Simulation summary

r2SCAN-D4//ωB97X-D3(BJ) gives the gas-phase dissociative electron attachment e⁻ + InHBr → InBr + H⁻ (remark: not checked against measurements) an E_th (thermochemical, 0 K) of 0.27 eV.

PBEsol (partly with r2SCAN force constants) + T-matrix and Boltzmann transport gives a Gd_Ga center in alpha-GaN (1 × 10²⁰ neutral defects per cubic centimeter) (remark: the same calculation in r2SCAN missed its lab check; from a small supercell, whose images affect the defect strongly) an in-plane (⊥ c) lattice thermal conductivity at 300 K of 94.3 W/m·K and a lattice thermal conductivity along the c axis at 300 K of 90.2 W/m·K.

RPBE//rev-vdW-DF2 predicts that the formation of 2 O* from surface-bound O2 on the (111) facet of Ir with an adlayer of 1.9 acetylacetonate ligands per nm² (1.61 nm² cell, acac: acetylacetonate) (remark: an adsorbed state may be short-lived; the barrier may be too high, as the path starts above the reactants' lowest state; the top lies below the separated reactants or products) has an E_TS − E_IS, with the adsorbed reactant as initial state of -0.02 eV.

detailed balance with unit sticking on r2SCAN+rVV10//rev-vdW-DF2 gives Pt(PF3)4(ads) on PtSi(011) (b < a < c setting) with outermost Si layer (remark: the same calculation in rev-vdW-DF2 missed its lab check on binding energies) a log10(k_des/s⁻¹) at 200 °C of 10.9, a log10(k_des/s⁻¹) at 300 °C of 11.9 and a log10(k_des/s⁻¹) at 400 °C of 12.6.

PBEsol ΔSCF on r2SCAN+rVV10 geometries gives a C atom (bonded to 3 H and N; C-N 1.48 Å; one of 4 alike) of gaseous tris(dimethylamido)aluminium dimer ([Al(NMe2)3]2) (free molecule) (remark: its lab check passed, but lacked some of these elements) a C 1s binding energy (referenced to the vacuum level, calibrated to one measured line) of 291.14 eV and a XPS chemical shift of C 1s vs. C bonded to 4 H in CH4(g) of 0.30 eV.

rev-vdW-DF2 gives the reaction Al(CH3)Cl2* → Al(CH3)Cl* + Cl* on Co(0001) (remark: an earlier saddle may be higher; a reactant or product has no intact minimum; further bonds break past the saddle) an Al-Cl bond length in the transition state (breaking bond) of 3.07 Å, a magnitude of the TS imaginary frequency with the slab atoms held fixed of 28 cm-1 and a q_Bader(ads) at the TS of 0.00 e.

r2SCAN+rVV10 gives CF3COOH on clean CoSi2(111) with a Si-Co-Si trilayer termination (molecularly adsorbed at 0.91 per nm²) (remark: distant slab atoms move, so it may depend on the cell's size; at best metastable, as a reacted form is lower in r2SCAN+rVV10) an adsorbate charge state from Bader charge analysis (net charge, electron gain negative) of -1.60 e and a change in work function on adsorption (ΔΦ) of -0.28 eV.

transition-state theory on RPBE//r2SCAN+rVV10 gives the reaction SiCl2(g) + H* → SiHCl2* (insertion in a surface bond) at a surface C atom on 4H-SiC(000-1) covered with H (0.98 nm² surface cell) (remark: not checked against measurements) a log10(rate/s⁻¹) per free site from the gas at 1 Torr, 1100 °C of -6.3, a log10(rate/s⁻¹) per free site from the gas at 1 Torr, 1350 °C of -4.9 and a log10(rate/s⁻¹) per free site from the gas at 1 Torr, 1600 °C of -3.8.

rev-vdW-DF2 gives adsorbed CCHCHCHCHC on Ru(0001) a sum of net atomic Bader charges over the adsorbate of -1.04 e, a Δφ on adsorption at 1.02 nm² per adsorbate of -0.73 eV and a highest unscaled harmonic adsorbate frequency ω_max of 3040 cm-1.

r2SCAN-D4//ωB97X-D3(BJ) gives the gas-phase reaction HfCp2Cl2 + Si(OH)(CH3)(OSiH3)2 → Hf(OSi(CH3)(OSiH3)2)CpCl2 + CpH (second reactant: a molecular model of a silanol beside a methyl; surface modeled: a low-k organosilicate) (remark: not checked against measurements) a heat of reaction ΔH at 298 K of -32.3 kJ/mol.

hybrid DFT (HSE06) gives the H_i–C_O pair in alpha-Al2O3 (minimum-energy configuration at every charge state) (remark: not checked against measurements) a (+1/0) charge transition level above the VBM of 2.57 eV, a pressure dependence of the (+1/0) level above E_V, d(E_T − E_V)/dP of -5 meV/GPa and a rate of change with pressure of E_C − E_T for the (+1/0) level of 56 meV/GPa.

a collision-limit estimate on r2SCAN-D4//PBE0-D3(BJ) with Lindemann falloff predicts that the gas-phase reaction CF3C(O)CCOH → OHCCCO + CF3 (remark: not checked against measurements) has a log₁₀ k_ub (s⁻¹), upper bound at T = 300 °C and p(N2) = 100 Pa of -3.5.

r2SCAN+rVV10 gives an unsupported (101) nanosheet comprising 5 cationic layers of t-ZrO2 (P42/nmc) (3.6 × 3.6 × 5.2 Å cell setting, surface peroxide formed by adding 1 O per face per 45 Å² cell) (remark: not checked against measurements; rough) a ΔE(S→T) of 3.3 eV.

B2GP-PLYP-D3(BJ)//ωB97X-D3(BJ) predicts that the gas-phase dissociation Zr(vinyl)(OMe)3 → Zr(vinyl)(OMe)2 + OCH3 (remark: not checked against measurements) has a bond dissociation energy at 0 K of 5.03 eV.

transition-state theory on rev-vdW-DF2//r2SCAN+rVV10 (no better than guessing on published processes) predicts that the initial uptake of Mo(C6H6)2 after the inhibitor acetylacetone (enol) (100 Pa; a layer with a one-molecule gap in each cell wherever it stays) on clean Mo(110) vs. a-Si3N4, σ(NH2) = 4.3 nm⁻², σ(NH) = 4.3 nm⁻² (precursor partial pressure 10 Pa) (remark: this method missed its lab check on sticking probabilities; first steps on ideal surfaces, not a film's selectivity; one patch of a glass that a learned potential made; the limits are for a further step that takes 1 s or no time; the slab has a lower form; this approach missed its lab check on selectivity; uptake on Mo(110) is rough; uptake on Si3N4 may be too low) has a lower bound on the orders of magnitude by which uptake is faster on Mo(110) than on Si3N4 at 150 °C of -5.6, a lower bound on the orders of magnitude by which uptake is faster on Mo(110) than on Si3N4 at 250 °C of -4.5, a lower bound on the orders of magnitude by which uptake is faster on Mo(110) than on Si3N4 at 350 °C of -3.7, an upper bound for the uptake rate on Mo(110) relative to that on Si3N4, as log10, at 150 °C of -2.1, an upper bound for the uptake rate on Mo(110) relative to that on Si3N4, as log10, at 250 °C of -1.8 and an upper bound for the uptake rate on Mo(110) relative to that on Si3N4, as log10, at 350 °C of -1.6.

ωB97M-V//r2SCAN+rVV10 gives Mo(CO)6 adsorbed on a full inhibitor layer of hexafluoroacetylacetone (enol) (bound by Hhfac + NH2* → C5HO2F6* + NH3; 1.7 per nm²) on amorphous Si3N4 with surface densities of 4.3 NH2 and 4.3 NH per nm² (1.16 nm² supercell) (remark: not checked against measurements; one patch of a glass that a learned potential made; the slab has a lower form) an adsorption energy for molecular (undissociated) adsorption, negative if favorable of -0.50 eV.